Calculated properties

[HSE06 hybrid DFT] Fe2CoPt3 (space group No. 10): density of states within about 0.2 eV of the Fermi energy = 0.241 states/eV per atom, electron spin polarization in an energy window around E_F = -31.57 %, largest single-site spin moment (m_max) = 3.645 μB
[r2SCAN meta-GGA] MgYAuGa (space group No. 216): density of states within about 0.2 eV of the Fermi energy = 0.285 states/eV per atom, Fermi-surface average of v_F = 9.593 10⁵ m/s, ħω_p (directional average) = 5.946 eV, directionally averaged resistivity–mean free path product = 13.84 10⁻¹⁶ Ω m²
[r²SCAN+SOC] Sc4IrZn3 (space group No. 123): density of states within about 0.2 eV of the Fermi energy = 0.614 states/eV per atom
[mBEEF] Ti2ZrNi (space group No. 123), in the Ti2NbNi lattice: density of states within about 0.2 eV of the Fermi energy = 0.961 states/eV per atom, Fermi-surface average of v_F = 3.075 10⁵ m/s
[r2SCAN meta-GGA] VP2 (space group C2/m): density of states within about 0.2 eV of the Fermi energy = 0.131 states/eV per atom
[HSE06 hybrid DFT] LaNi3Rh2 (space group No. 65): density of states within about 0.2 eV of the Fermi energy = 0.625 states/eV per atom
[r²SCAN+SOC] Ta2V2CN (space group No. 44): density of states within about 0.2 eV of the Fermi energy = 0.780 states/eV per atom
[DFT-LDA] TiPtSe3Te (space group No. 156), in the HfPtSe3Te lattice: density of states within about 0.2 eV of the Fermi energy = 0.490 states/eV per atom
[HSEsol] Ta4ZnC2P (space group No. 187): density of states within about 0.2 eV of the Fermi energy = 0.242 states/eV per atom
[SG4] HfMoGe4 (space group No. 12): density of states within about 0.2 eV of the Fermi energy = 0.298 states/eV per atom
[optB88-vdW] ThSi2-type YSi2 (space group No. 141), -1.5% isotropic strain within the (110) plane: density of states within about 0.2 eV of the Fermi energy = 0.386 states/eV per atom, E_strain = 5.107 meV/atom, direction-averaged in-plane stress σ_ip (positive for tension) = -2.819 GPa
[r2SCAN meta-GGA] BaZnSiGe2 (space group No. 107): density of states within about 0.2 eV of the Fermi energy = 0.269 states/eV per atom, ħω_p (directional average) = 6.036 eV, unscreened plasma energy in the basal plane = 7.241 eV, directionally averaged resistivity–mean free path product = 14.81 10⁻¹⁶ Ω m², ρλ figure of merit for basal-plane transport = 10.68 10⁻¹⁶ Ω m²
[DFT-LDA] Mn2N (space group No. 194): density of states within about 0.2 eV of the Fermi energy = 0.833 states/eV per atom
[vdW-DF-C09] YIrAl (space group No. 189): density of states within about 0.2 eV of the Fermi energy = 0.714 states/eV per atom
[optB88-vdW] LaRhGa6 (space group No. 123): density of states within about 0.2 eV of the Fermi energy = 0.353 states/eV per atom
[TASK] BaPdO3 (space group No. 221): density of states within about 0.2 eV of the Fermi energy = 0.994 states/eV per atom